First-principles data

| formula | system | theory | remark | result |
|---|---|---|---|---|
| decomposition step of surface-bound cyclic CCH2CH2CH(O)CHCH2CH2CH to cyclic CCH(O)CH2CH2CCHCH2CH2 plus adsorbed H on Ru(0001) | - | r2SCAN+rVV10//rev-vdW-DF2 | the same calculation in rev-vdW-DF2 missed its lab check | activation barrier from the adsorbed reactant 0.28 eV |
| reaction Mo((CH3)3CN)2* → Mo(CH3C(CH2)(CH3)N)((CH3)3CN)* + H* on Mo(111) | - | RPBE//rev-vdW-DF2 | - | activation barrier from the adsorbed reactant 0.85 eV |
| reaction Ti(C2H5)CpCl2* → Ti(C2H4)CpCl2* + H* on Al-terminated Al3Ti(110) | - | r2SCAN+rVV10//rev-vdW-DF2 | the same calculation in rev-vdW-DF2 missed its lab check; a bond is so stretched that an adsorbate may be little more than its pieces; may include the slab's own magnetism; the barrier may be too low, as DFT didn't follow the whole path; the barrier may be far too high, as the path may not begin at the reactant's lowest pose | activation barrier from the adsorbed reactant 0.91 eV |
| the reaction CNC(CH3)NC* → CH3CNC* + CN* on Rh(111) | - | r2SCAN+rVV10//rev-vdW-DF2 | the same calculation in rev-vdW-DF2 missed its lab check; the slab's lower magnetic state isn't used | activation barrier from the adsorbed reactant 1.88 eV |
| the reaction CNH* → NH* + C* on N/Ti-terminated TiN(100) | - | RPBE//rev-vdW-DF2 | - | activation barrier from the adsorbed reactant 1.50 eV |
| MoO(OH)Br2(ads) → MoOBr2(ads) + OH(ads) on hexagonal MoSi2(10-11) (Si termination) | - | rev-vdW-DF2 | this method missed its lab check | activation barrier from the adsorbed reactant 0.32 eV |
| C2H4* dissociation to 2 CH2* on the Si termination of CoSi2(111) | - | rev-vdW-DF2 | this method missed its lab check; the barrier may be too low, as DFT didn't follow the whole path | activation barrier from the adsorbed reactant 0.70 eV; energy of the transition state relative to the gas-phase reactant -0.06 eV |
| surface reaction CH2N_ads → HCN_ads + H_ads on single-crystal Ir(111) | - | RPBE//rev-vdW-DF2 | the saddle is mainly another motion than the bond's breaking | activation barrier from the adsorbed reactant 1.01 eV |
| elementary step SiCl2* → SiCl* + Cl* on the Si termination of C54-TiSi2(111) at 17.6 nm⁻² Si precoverage | 1.36 nm² surface supercell | optB88-vdW//rev-vdW-DF2 | the same calculation in rev-vdW-DF2 missed its lab check on clean surfaces' barriers; the surface itself rearranges; the layer rearranges into a lower form than its reference; the layer has a lower arrangement that the search missed; the search may have missed a lower arrangement of the layer | activation barrier from the adsorbed reactant 0.91 eV |